formula  case  theory  remark  result
amorphous HfO2 with 6.7 F per nm²  surface F atom (bonded to Hf; accepting an H bond from N; 1.7 Å below the adsorbate-free surface's top heavy atom) beside intact adsorbed HNMe2, coverage 0.84 per nm²  r2SCAN+rVV10  one small patch, and a learned potential made the glass; the surface is metastable, as it has a lower form; a bond of the surface opens  d(F–Hf) 1.96 Å; H···A contact length of the accepted hydrogen bond (D = N) 2.08 Å
α-cristobalite SiO2(101) with 2.4 OSiMe3 and 2.4 OH per nm²  C atom (in a molecule with no bond to the surface; bonded to 3 H and C; one of 4 alike) of intact adsorbed Hf(NEtMe)4, coverage 0.61 per nm²  HSE06 ΔSCF on r2SCAN+rVV10 geometries  its lab check passed, but had no case like this; one of several forms of this termination  E$_B$(C 1s) (adsorbate-free surface E$_{vac}$ = 0, calibrated to one experimental line) 289.33 eV
Ag_6 on Mo(110)-(2×1)-O (0.5 ML, threefold hollow sites)  putative global minimum, unreacted with the surface  RPBE  the same calculation in r2SCAN+rVV10 missed its lab check; a larger cell may hold a lower, longer shape  island binding energy per atom with respect to well-separated adatoms (> 0 if bound) 0.06 eV; adatom detachment energy (one atom, final state an isolated adatom) -0.12 eV; excess energy per atom relative to the bulk metal 0.46 eV; energy released per atom on forming the adsorbed cluster from free gas-phase atoms (positive if exothermic) 1.56 eV; E$_{frag}$ (3 + 3 atoms, fragments adsorbed) -0.38 eV
alpha-aluminium oxide  aluminum-site chromium (CrAl), charge -2, spin 5/2, about C3 symmetry, nucleus: Al with 6 O at 1.78 to 2.00 Å, 3.85 Å from the atom with the most spin, mean of 3 alike  HSE06 hybrid DFT  -  ²⁷Al quadrupolar coupling constant -6.08 MHz; EFG asymmetry parameter η 0.46; atomic spin population (Voronoi partitioning) 0.002 electrons; integrated s spin density inside the atomic PAW sphere 0.001 electrons; p-orbital spin population in the atom's PAW sphere 0.001 electrons